Within revPBE0, the potassium indium sulfide KInS2 [Pna2_1, #33] (-1% biaxial strain in the (100) plane) is found to have a theoretical minimum vertical band gap of 3.983 eV.

Hg2SSe3Zn2 [P3m1, #156] was studied in Stillinger-Weber (force field), where its bulk modulus equals 64 GPa.

CaIn2S4 [I422] was studied in PBEsol, where its electron effective mass m* equals 0.27 m₀.

Within optB88-vdW, Ta4FeIr3 [I4/mmm] is found to have a DOS within ~0.2 eV of EF of 0.895 states/eV per atom.

GeI3 [R-3, #148] (at 2 GPa) was studied in HSE06+D3, where its theoretical minimum vertical band gap equals 2.743 eV.

CaZrSeO6 [P312] (on the lattice of CaZrTeO6) was studied in PET-OMat-S (machine-learned potential), where its bulk modulus equals 70 GPa.

intermetallic TaPt [Pm-3m, #221] was studied in PBEsol+SOC, where its DOS within ~0.2 eV of EF equals 1.397 states/eV per atom.

Within TPSS, LiTiPtGa [F-43m] is found to have a median optical excitation energy of 2.401 eV.